Simulation summary

Calculations on a Sb(Au) center in AuHf₂N in #194 (1 in 8) with r²SCAN yield a substitution energy E_sub of 0.13 eV.

With r²SCAN, we obtain for Sn₂NiPd(101̄0) surface in #164 (3.5 Å film) a mean nearest-neighbour distance of 2.539 angstrom, a film thickness (nucleus to nucleus) of 1.773 angstrom and a separation of the closest pair of atoms of 2.511 angstrom.

Calculations on the (100) surface of GdCuGa3 in I4mm (4.1 Å film) with PBEsol+SOC yield a max. atomic spin moment m_s of 6.746 Bohr magnetons and a largest single-atom μ_orb (magnitude) of 0.110 Bohr magnetons.

Calculations on Cs2SeTeS in Cc with HSE06 yield an enthalpy of mixing ΔH_mix from the Cmc21 end members Cs₂SeS₂ and Cs₂SeTe₂ of 17.56 meV per atom.

With SevenNet-0 (machine-learned potential), we obtain for a neutral Ga(Te) center in ordered In₀.₅Ga₀.₅S₀.₇₅Te₀.₂₅ in #156 (32-atom cell, from the pure elements) (remark: doubtful: it includes the strain energy of another functional's geometry) a formation energy of 1.22 eV.

Calculations on TiC₂O₆ in #14 with GW (G₀W₀@r2SCAN) yield a calculated widest DOS gap near the Fermi level E_F of 4.010 eV and a calculated highest occupied to lowest unoccupied eigenvalue gap of 4.010 eV.

Calculations on ZrSc₂N₃ in #71 with r²SCAN yield an a of 3.202 angstrom, a b lattice parameter of 4.519 angstrom, a c of 9.603 angstrom, a calculated density of 5.334 g/cm³, a mean nearest-neighbour distance of 2.259 angstrom and a separation of the closest pair of atoms of 2.259 angstrom.

With GGA-PBEsol, we obtain for a Sn(In) center in InAu₅Ge in #123 (1 in 4) a mean density of states in a window of roughly ±0.4 eV centred on E_F of 0.325 states/eV per atom.

Calculations on CuBaSi in #198 with r2SCAN+D3(BJ)-ATM yield a mean density of states in a window of roughly ±0.4 eV centred on E_F of 0.535 states/eV per atom.

Calculations on a neutral Ga-on-As antisite (site 3 of 3) in Ga6PAs5 in P-4m2 (24-atom cell) with HSE06 yield a calculated highest occupied to lowest unoccupied eigenvalue gap of 0.000 eV.

With r2SCAN+D3(BJ)-ATM, we obtain for the (100) surface of In6P5As in C2 (6.3 Å film) a calculated VBM–CBM gap of 0.82 eV.

Calculations on Co₂Sc₇S₂ in #44 with GGA-PBEsol yield a ΔE_f of -0.90 eV per atom.

Calculations on Sn₃CdSe₄(101̄0) surface in #166 (3.6 Å film) with HISS yield a calculated VBM–CBM gap of 0.66 eV.

Calculations on a neutral N-on-C antisite in Hf2Zr2CN3 in R-3m (32-atom cell, from the pure elements) with GGA-PBEsol (remark: doubtful) yield a formation energy of -2.04 eV.

Calculations on HgPb₅Te₆(010) surface in #12 (6.8 Å film) with r²SCAN yield a mean nearest-neighbour distance of 3.089 angstrom, a film thickness (nucleus to nucleus) of 4.267 angstrom and a separation of the closest pair of atoms of 3.016 angstrom.

Calculations on a Cd(Al) center (next to 2 As and 2 P) in ordered Ga₀.₅Al₀.₅P₀.₂₅As₀.₇₅ in #38 (1 in 8) with HSE06 yield a calculated widest DOS gap near the Fermi level E_F of 1.721 eV and a calculated highest occupied to lowest unoccupied eigenvalue gap of 0.000 eV.